Computed values

Calculations on a self-trapped hole in Zn4TeSe3 in P-43m with r2SCAN+rVV10 (remark: no self-trapped carrier was found) yield an E$_{trap}$ of 0.00 eV.
With r2SCAN, we obtain for the (001) surface of Ba2PtZn3 in Fmmm (ending in half a plane of Ba over 2 Zn) a half the trace of the surface stress tensor (tensile positive) of 0.0 N/m.
With r2SCAN+rVV10, we obtain for Sr$_2$CaI$_6$ in C2/m, No. 12 a shortest Ca–I distance of 3.14 Å and a shortest Sr–I distance of 3.27 Å.
Calculations on aluminum incorporated on the silicon sublattice in stannite Cu$_2$CdSiTe$_4$ (under the most favorable growth conditions for the defect) with r2SCAN+rVV10 with HSE06 band edges yield a ΔH$_f$ (E$_F$ = E$_{VBM}$ + E$_g$/2) of 0.01 eV.
Calculations on gold hopping between interstitial positions in monoclinic HfO$_2$ (q=+3) with HSE06 (remark: In earlier runs, with structures that HSE06 relaxed itself, its barrier was 3.87 eV, so r2SCAN's may not suit this or the later methods; this method missed its lab check) yield a migration energy for three-dimensional diffusion of 4.06 eV.
Calculations on a strontium vacancy in SrSnS$_3$ in Pnma, No. 62 (under the most favorable growth conditions for the defect) with r2SCAN with HSE06 band edges (remark: further charges may be stable) yield a ΔH$_f$ (E$_F$ = E$_{VBM}$ + E$_g$/2) of 1.50 eV.
With r2SCAN with HSE06 band edges, we obtain for In on Si's site in Si2ON2 in Cmc21 (remark: further charges may be stable) an E(0/1−) - E$_{VBM}$ of 1.46 eV and an E$_{CBM}$ - E(0/1−) of 5.15 eV.
With r2SCAN with HSE06 band edges, we obtain for nitrogen incorporated on the oxygen sublattice in SrHg$_2$O$_2$Cl$_2$ in P2$_1$/c, No. 14 (Wyckoff position 4e at (0.33, 0.08, 1.0), chemical potentials fixed by the host's decomposition products) a formation energy in the +3 charge state with the Fermi level at the valence band maximum of 1.75 eV, a formation energy in the +2 charge state with the Fermi level at the valence band maximum of 2.06 eV, a formation energy in the 0 charge state with the Fermi level at the valence band maximum of 3.89 eV and a formation energy in the -1 charge state with the Fermi level at the valence band maximum of 5.68 eV.
With r2SCAN, we obtain for a neutral gallium vacancy in Co$_4$Ga$_3$Al in P4/mmm, No. 123 (Ga-rich chemical potential, lattice site 1c, frac. coords. [0.5, 0.5, 0]) (remark: ends as Co on Ga's site beside a vacancy of Co) an energy of formation of 1.19 eV.
With r2SCAN, we obtain for a (110)-oriented CuBSeS surface in I2$_1$2$_1$2$_1$, No. 24 (terminated by Se over CuB and, on the other side, terminated by S over CuB) an average surface energy of 0.31 J/m2, a lowest empty surface level below the bottom of the conduction band of 0.51 eV and a mean direction-averaged surface stress (tensile positive) of 1.5 N/m.
Calculations on a (001)-oriented Zr$_2$Te surface in C2/m, No. 12 (terminated by Zr over Te) with r2SCAN+rVV10 yield a half the trace of the surface stress tensor (tensile positive) of 0.1 N/m.
Calculations on a (10-10)-oriented 4H hexagonal perovskite BaRhO$_3$ surface (terminated by Ba$_2$O$_2$ over 2 O) with r2SCAN yield a work function of 2.96 eV.
Calculations on a selenium vacancy in Sb$_2$Se$_3$ in C2/m, No. 12 (Wyck. 4i, x/a = 0.12, y/b = 0, z/c = 0.96) with r2SCAN+rVV10 with HSE06 band edges (remark: further charges may be stable) yield an E(2+/0) - E$_{VBM}$ of 0.47 eV and an E$_{CBM}$ - E(2+/0) of 0.36 eV.
With r2SCAN+U, we obtain for the (001) surface of CaFe3O(PO4)3 in P21/m (ending in O over 3 O, from the bulk band edges) an electron affinity (EA) of 6.17 eV.
With r2SCAN, we obtain for a randomly mixed alloy of La$_3$Ir$_{0.25}$Nb$_{0.75}$O$_7$ in Cmcm, No. 63 a V/N of 14.9 Å³ per atom.
Calculations on the lead self-interstitial in tetragonal PbTeO$_3$ with HSE06 yield an E(1−/2−) - E$_{VBM}$ of 3.43 eV and an E$_{CBM}$ - E(1−/2−) of 0.40 eV.
Calculations on a randomly mixed alloy of Ni$_{0.5}$Zn$_{0.5}$Cr$_2$O$_4$ in Fd-3m, No. 227 with r2SCAN+U yield a formation energy of -2.14 eV/atom.
Calculations on samarium incorporated on the copper sublattice in Cu$_2$BeSnS$_4$ in I-42m, No. 121 (under the most favorable growth conditions for the defect) with r2SCAN with HSE06 band edges (remark: further charges may be stable) yield a ΔH$_f$ (E$_F$ = E$_{VBM}$ + E$_g$/2) of 2.93 eV.
Calculations on Eu on Al's site in AlN in P42/mnm with r2SCAN with HSE06 band edges yield an E(1+/0) - E$_{VBM}$ of 0.76 eV, an E$_{CBM}$ - E(1+/0) of 4.44 eV, an E(0/1−) - E$_{VBM}$ of 3.51 eV and an E$_{CBM}$ - E(0/1−) of 1.69 eV.
Calculations on niobium incorporated on the molybdenum sublattice in powellite (CaMoO$_4$) with DD-RSH-CAM (remark: further charges may be stable) yield an E(1+/1−) - E$_{VBM}$ of 2.54 eV and an E$_{CBM}$ - E(1+/1−) of 4.27 eV.
Calculations on a pair made of chlorine incorporated on the carbon sublattice and vanadium incorporated on the silicon sublattice in 4H-SiC with r2SCAN yield an E(3+/2+) - E$_{VBM}$ of 0.41 eV, an E(2+/1+) - E$_{VBM}$ of 1.77 eV, an E(1+/0) - E$_{VBM}$ of 2.25 eV and an E(0/1−) - E$_{VBM}$ of 2.43 eV.
With r2SCAN+rVV10, we obtain for a (011)-oriented Tl$_3$PS$_4$ surface in Pnma, No. 62 (terminated by S over Tl) a Δz of surface S (positive away from the slab center) of -0.07 Å.
With HSE06, we obtain for ZrGeTeSe3 in Cmc21 a calculated monolayer band gap of 1.47 eV.
Calculations on a (101)-oriented BaAgTeF surface in P4/nmm, No. 129 (terminated by Ba over AgF, from the bulk band edges) with HSE06 yield an ionisation energy of 3.31 eV.
Calculations on an oxygen vacancy in HfSiO$_4$ in I4$_1$/amd, No. 141 with HSE06 (remark: another spin is within 0.1 eV) yield a total magnetic moment in charge state -2 of 0 Bohr magnetons.
With r2SCAN+rVV10 with HSE06 band edges, we obtain for nitrogen incorporated on the tellurium sublattice in Cd$_2$ZnTe$_2$Se in Cmc2$_1$, No. 36 (under the most favorable growth conditions for the defect) a formation energy in the 0 charge state with the Fermi level at the valence band maximum of 3.37 eV and a formation energy in the -1 charge state with the Fermi level at the valence band maximum of 3.43 eV.
Calculations on the (001) surface of PrFeGe3 in I4mm (ending in 2 Ge over Fe and, on the other side, ending in Ge over Pr) with r2SCAN yield an average surface energy of 1.06 J/m2 and a mean direction-averaged surface stress (tensile positive) of 1.3 N/m.
With r2SCAN+rVV10, we obtain for the (010) surface of Ca5Ga2Sb6 in Pbam (ending in Sb over Sb and Ca and, on the other side, ending in Sb over Ga) an average surface energy of 0.78 J/m2 and a mean direction-averaged surface stress (tensile positive) of 0.4 N/m.
Calculations on a (01-12)-oriented La$_{11}$Mn$_3$C$_{18}$ surface in R-3, No. 148 (terminated by LaC (out of La$_2$C$_3$) over LaC, C, LaC$_2$ (out of La$_2$C$_3$) and C) with r2SCAN yield an E$_{SS}$ − E$_V$ (filled surface states) of 0.17 eV, a lowest empty surface level below the bottom of the conduction band of 0.18 eV and a half the trace of the surface stress tensor (tensile positive) of 0.2 N/m.
Calculations on Cl on F's site in orthorhombic BaF2 in Pnma (site 4c at 0.47 0.25 0.83) with r2SCAN with HSE06 band edges yield an E(2+/0) - E$_{VBM}$ of 1.47 eV and an E$_{CBM}$ - E(2+/0) of 7.65 eV.
With HSE06, we obtain for a (110)-oriented TiSnO$_4$ surface in I4$_1$md, No. 109 (terminated by 2 O over TiSn, from the bulk band edges) an electron affinity (EA) of 5.26 eV.
Calculations on Ga vacancy in GaAlO3 in R32 with r2SCAN with HSE06 band edges yield a zero-phonon line energy E$_{ZPL}$ for capture of an electron by the defect with charge -2 of 3.21 eV, a lattice relaxation energy for electron capture by the -2 charge state of 1.35 eV, a mean phonon energy ħω for electron capture at q = -2 of 72 meV, a lower bound to the Huang-Rhys S factor for electron capture at a centre in charge state -2 of 18.7, a classical barrier height E$_b$ for radiationless electron capture at defect charge -2 of 0.64 eV and a PL peak position for radiative electron capture by the -2 charge state of 1.86 eV.